{"formula": "orthorhombic Ca4MgSi2N6", "sg": "#70", "case": "vanadium-for-magnesium substitution", "xc": "r2SCAN with HSE06 band edges", "transition level ε(3+/2+) measured from the VBM [eV]": 0.02, "transition level ε(3+/2+) measured down from the CBM [eV]": 3.63}
{"formula": "Hg2P2O7·2H2O", "sg": "P-1", "case": "interstitial H", "xc": "r2SCAN with HSE06 band edges", "transition level ε(+/0) measured from the VBM [eV]": 2.94, "transition level ε(+/0) measured down from the CBM [eV]": 0.84}
{"formula": "BaSr4Au2O8", "sg": "I4/mmm", "case": "Ba on Au's site", "xc": "r2SCAN with HSE06 band edges", "remark": "further charges may be stable", "transition level ε(0/−) measured from the VBM [eV]": 1.39, "transition level ε(0/−) measured down from the CBM [eV]": 1.63}
{"formula": "rhombohedral LaAlO3", "sg": "R-3c", "case": "Mg on Al's site next to a vacancy of Al", "xc": "HSE06", "remark": "the host may rearrange around Mg_Al–v_Al(+2); the host may rearrange around Mg_Al–v_Al(0); a level of Mg_Al–v_Al may be missing", "transition level ε(2+/0) measured from the VBM [eV]": 0.33, "transition level ε(2+/0) measured down from the CBM [eV]": 5.13}
{"formula": "tetragonal Rb5LiO2Te", "sg": "#123", "case": "barium-for-rubidium substitution (BaRb), Wyckoff position 4i (0, 0.5, 0.26)", "xc": "r2SCAN+rVV10 with HSE06 band edges", "remark": "further charges may be stable", "transition level ε(+/0) measured from the VBM [eV]": 1.85, "transition level ε(+/0) measured down from the CBM [eV]": 0.10}
{"formula": "tetragonal Ba3TiS5", "sg": "#140", "case": "barium self-interstitial (Ba(i))", "xc": "HSE06", "remark": "further charges may be stable", "transition level ε(2+/+) measured from the VBM [eV]": 1.55, "transition level ε(2+/+) measured down from the CBM [eV]": 0.65}
{"formula": "tetragonal MgGeN2", "sg": "#122", "case": "carbon-for-nitrogen substitution (CN)", "xc": "r2SCAN with HSE06 band edges", "transition level ε(3+/+) measured from the VBM [eV]": 0.45}
{"formula": "sapphire (Al2O3)", "case": "hafnium–chlorine defect pair (HfAl–ClO)", "xc": "r²SCAN", "remark": "Cl_O–Hf_Al(0) is lower with its parts further apart; the host may rearrange around Cl_O–Hf_Al(-2)", "transition level ε(0/2−) measured from the VBM [eV]": 6.56}
{"formula": "hexagonal CaCuP", "sg": "#194", "case": "oxygen-for-phosphorus substitution (OP)", "xc": "HSE06", "transition level ε(0/−) measured from the VBM [eV]": 0.20, "transition level ε(0/−) measured down from the CBM [eV]": 0.22}
{"formula": "γ-GaSe", "sg": "R3m", "case": "Se vacancy, site 3a at 0 0 0.48", "xc": "DD-RSH-CAM", "remark": "further charges may be stable", "transition level ε(0/−) measured from the VBM [eV]": 1.44, "transition level ε(0/−) measured down from the CBM [eV]": 0.71, "transition level ε(−/2−) measured from the VBM [eV]": 1.71, "transition level ε(−/2−) measured down from the CBM [eV]": 0.43}
{"formula": "anti-Ruddlesden-Popper Ba4Sb2O", "sg": "I4/mmm", "case": "O vacancy", "xc": "DD-RSH-CAM", "remark": "further charges may be stable; The perfect crystal gains by a distortion that a defect or a carrier set off in another calculation, so it is probably unstable at 0 K, and these numbers are for the undistorted form", "transition level ε(2+/+) measured from the VBM [eV]": 0.37, "transition level ε(2+/+) measured down from the CBM [eV]": 0.89}
{"formula": "T-YNbO4", "case": "tungsten-for-niobium substitution (WNb)", "xc": "r2SCAN with HSE06 band edges", "transition level ε(+/0) measured from the VBM [eV]": 4.19, "transition level ε(+/0) measured down from the CBM [eV]": 1.26, "transition level ε(0/−) measured from the VBM [eV]": 5.06, "transition level ε(0/−) measured down from the CBM [eV]": 0.39}
{"formula": "tetragonal CaB2C2", "sg": "#140", "case": "boron-site vacancy (VB)", "xc": "HSE06", "remark": "further charges may be stable", "transition level ε(3+/+) measured from the VBM [eV]": 0.41, "transition level ε(3+/+) measured down from the CBM [eV]": 0.58, "transition level ε(+/0) measured from the VBM [eV]": 0.97, "transition level ε(+/0) measured down from the CBM [eV]": 0.03}
{"formula": "tetragonal BaLa2ZnS5", "sg": "#140", "case": "barium-site vacancy (VBa)", "xc": "r2SCAN with HSE06 band edges", "remark": "further charges may be stable", "transition level ε(2+/0) measured from the VBM [eV]": 0.28, "transition level ε(2+/0) measured down from the CBM [eV]": 2.05}
{"formula": "tetragonal zircon BiVO4", "case": "vanadium self-interstitial", "xc": "DD-RSH-CAM", "remark": "further charges may be stable", "transition level ε(5+/4+) measured from the VBM [eV]": 0.84, "transition level ε(3+/+) measured down from the CBM [eV]": 1.89}
{"formula": "triclinic CsSnSe3", "sg": "#2", "case": "phosphorus-for-selenium substitution (PSe), Wyckoff position 2i (0.19, 0.62, 0.61)", "xc": "HSE06", "transition level ε(0/−) measured from the VBM [eV]": 1.44, "transition level ε(0/−) measured down from the CBM [eV]": 0.45}